Q: What does PBEsol on HSE06 geometries give for Zr(Al)-C(O) in corundum (Al2O3) (charge 0, spin 1/2, about C1 symmetry, nucleus: O with 3 Al at 1.84 to 1.98 Å and 1 Zr at 2.08 Å, 4.05 Å from the atom with the most spin)?
A: The ¹⁷O Fermi contact term is -17.1 MHz, the A_dip(¹⁷O) (A∥ = A_iso + 2A_dip) is -6.14 MHz, the ¹⁷O quadrupole coupling constant is 2.17 MHz and the integrated spin magnetization in the atom's Voronoi volume is 0.035 electrons.

Task: estimate the r²SCAN on HSE06 geometries result for S(O)-Mg(Hf) in monoclinic HfO2 (P2_1/c) (charge +1, spin 1/2, on the O site with 3 Hf at a mean 2.08 Å, about C1 symmetry, nucleus: O with 1 S at 1.61 Å, 2 Hf at 2.15 to 2.31 Å and 1 Mg at 2.47 Å, 1.61 Å from the atom with the most spin) (remark: this charge is never the stable one; in a test radical the isotropic part was over 25% off the all-electron value).
Answer: ¹⁷O Fermi contact term -18.7 MHz and A_dip(¹⁷O) (A∥ = A_iso + 2A_dip) -19.8 MHz